compound & space group & case & lab value & method & remark & result \\
\hline
K$_{3}$ScTa$_{2}$O$_{9}$ & P$\bar{3}$m1, No. 164 & - & - & vdW-DF3-opt2 & - & DOS near E$_{F}$ (about ±0.4 eV) 0.572 states/eV per atom \\
ordered Cd$_{0.25}$Hg$_{0.25}$Zn$_{0.5}$S & P$\bar{4}$2m, No. 111 & neutral $\mathrm{Va_{Cd}}$, 32-atom supercell & - & DFT (PBEsol) & doubtful: the moment doesn't fit the electron count, so bands are partly filled on this k-mesh & net spin magnetisation per cell 0.887 μB; highest spin magnetic moment among all atomic sites 0.081 μB \\
UPS & P4/nmm, No. 129 & - & ordered moment = 1.6 μB (ZrSiS type, for U) & vdW-DF-cx+SOC & - & DOS near E$_{F}$ (about ±0.4 eV) 1.397 states/eV per atom; highest spin magnetic moment among all atomic sites 1.190 μB; maximum absolute site-resolved orbital moment m$_{orb}$ 1.569 μB \\
Ni$_{3}$Al (trinickel aluminide) & Pmmn, No. 59 & (100)-oriented surface, slab thickness = 4.0 Å & bulk Ni3Al (Cu3Au type, Pm-3m): band gap = 0 eV (a metal, no gap) & HSE06 hybrid DFT & - & theoretical E$_{g}$ 0.00 eV \\
PdAu2Sn2 & C2/c & (001) surface, 13.1 Å film & - & HISS & - & theoretical E$_{g}$ 0.00 eV \\
ordered Mg$_{1.75}$Cd$_{0.25}$GeO$_{4}$ & Cmm2, No. 35 & small pair separation & - & r2SCAN+SOC & doubtful: it includes the strain energy of another functional's geometry & energy change ΔE on forming the pair from isolated defects -0.095 eV \\
Ba2MgUO6 & Fm-3m & neutral Ba vacancy, 40-atom cell & - & DFT (PBEsol) & - & net spin magnetisation per cell 2 μB; highest spin magnetic moment among all atomic sites 0.074 μB \\
Zr8Al4CN3 & P-3m1 & F substituting for N (site 2 of 2), 1 in 9 & - & HSEsol & - & DOS near E$_{F}$ (about ±0.4 eV) 0.323 states/eV per atom \\
LaIrAl(010) surface & Pnma, No. 62 & slab thickness = 4.2 Å & - & DFT (PBEsol) & - & work function φ 2.40 eV \\
Sc$_{2}$TiNi$_{9}$ & P4/mmm, No. 123 & neutral $\mathrm{Ni_{Ti}}$, 48-atom supercell & - & r2SCAN+rVV10 & - & DOS near E$_{F}$ (about ±0.4 eV) 0.668 states/eV per atom; spin polarization around the Fermi energy -53.79 %; net spin magnetisation per cell 7.456 μB; highest spin magnetic moment among all atomic sites 0.983 μB \\
Cu2CrSe4 & P-42m & sheet, 1 layer & - & r2SCAN+rVV10 & - & formation energy per atom -0.20 eV atom⁻¹ \\
CrSeI & P2$_{1}$/m, No. 11 & $\mathrm{S_{Se}}$, site fraction 1/8 & - & r2SCAN+rVV10 & - & a-axis length 6.511 Å; unit-cell edge length b 3.749 Å; lattice constant c 6.590 Å; ⟨d$_{NN}$⟩ (dopant site, 3-fold coordination) 2.363 Å; relative change in volume per atom -0.461 % \\
W2Mo4C5Si & P3m1 & neutral Si-on-Mo antisite (site 2 of 4), 48-atom cell, from the pure elements & - & DFT (PBEsol) & - & defect formation energy 3.58 eV \\
RhPt$_{2}$Cu$_{4}$Ni & I4/mmm, No. 139 & - & - & r2SCAN+rVV10 & - & formation energy per atom -0.01 eV atom⁻¹ \\
Ti3TaC2N2 & R-3m & neutral Ta vacancy, 32-atom cell & - & r2SCAN+SOC & - & DOS near E$_{F}$ (about ±0.4 eV) 0.305 states/eV per atom \\
LiNbO3-type ZnSnO3 & R3c & B substituting for Zn, 1 in 8 & - & HSE06 hybrid DFT & - & energy of substitution 0.54 eV \\
SnC6Si & I-4 & - & - & GFN1-xTB (tight binding) & - & cell volume per atom 8.4 Å³/atom \\
Mg4HfZrPb2 & P4/mmm & - & - & HSE06 hybrid DFT & - & theoretical E$_{g}$ 0.00 eV \\
Ca3YAu4 & Im-3m & neutral Ca vacancy, 32-atom cell & - & r2SCAN meta-GGA & - & average nearest-neighbor outward relaxation at the defect site 0.126 Å; largest displacement of a host atom 0.171 Å \\
CaI2 & R-3m & sheet, 4 layers & bulk CaI2 (P-3m1): band gap = 6.0 eV & rVV10 & - & theoretical E$_{g}$ 3.35 eV \\
Rh$_{2}$ZnGe & Fm$\bar{3}$m, No. 225 & - & - & PET-MAD-S 1.6 (machine-learned potential) & - & cell volume per atom 13.4 Å³/atom \\
CsVS$_{3}$ & - & slab cut parallel to the (100) plane, thickness t ≈ 10 Å (ordered-cell indices) & - & DFT-LDA & doubtful & VBM depth below vacuum 4.48 eV \\
BaPb$_{4}$Te$_{2}$S$_{3}$ & Imm2, No. 44 & - & - & r2SCAN meta-GGA & - & CBM effective mass 0.25 m_e \\
AuCrTe$_{2}$ & R$\bar{3}$m, No. 166 & - & - & DFT (PBEsol) & - & theoretical E$_{g}$ 0.00 eV \\
Mg$_{6}$Rh$_{2}$Pd(10$\bar{1}$0) surface & P$\bar{3}$m1, No. 164 & slab thickness = 7.8 Å & - & MS-B86bl & - & DOS near E$_{F}$ (about ±0.2 eV) 0.410 states/eV per atom \\
Au2Ag7InSn2 & P3m1 & neutral Au vacancy (next to 6 Ag and 6 Au), 48-atom cell & - & r2SCAN+SOC & - & DOS near E$_{F}$ (about ±0.4 eV) 0.298 states/eV per atom \\
SrAg$_{3}$Ga$_{2}$ & P6/mmm, No. 191 & $\mathrm{Sn_{Ga}}$, site fraction 1/12 & - & r2SCAN+SOC & doubtful: it includes the strain energy of another functional's geometry & energy of substitution 0.23 eV \\
Ag4Zn2Al & Cmmm & - & - & r2SCAN meta-GGA & - & a-axis length 6.886 Å; unit-cell edge length b 8.410 Å; lattice constant c 4.094 Å \\
Ga2Al3N5 & C2/m & neutral Al vacancy (site 2 of 2), 40-atom cell, from the pure elements & - & MACE-MPA-0 (machine-learned potential) & - & defect formation energy 4.25 eV \\
Ca$_{3}$Pt$_{6}$PdB$_{2}$ & C2/m, No. 12 & $\mathrm{Al_{Pt}}$, site fraction 1/18 & - & r2SCAN meta-GGA & - & a-axis length 9.445 Å; unit-cell edge length b 5.525 Å; lattice constant c 8.198 Å; ⟨d$_{NN}$⟩ (dopant site, 2-fold coordination) 2.406 Å; relative change in volume per atom 0.108 % \\
O'3-NaNiO2 & C2/m & (100) surface, 10.0 Å film & - & r2SCAN meta-GGA & - & EA 5.58 eV \\
SbAsP$_{6}$ & R3, No. 146 & - & - & DFT-LDA & - & elastic tensor component C$_{33}$ 48.64 GPa; elastic tensor component C$_{44}$ 43.10 GPa; largest normal-mode wavenumber at the simulation cell's Brillouin-zone center 395.5 cm-1; Poisson's ratio from the Hill-averaged bulk and shear moduli 0.321; longitudinal acoustic velocity (polycrystalline average) 4.214 km/s; aggregate shear-wave velocity V$_{S}$ 2.166 km/s \\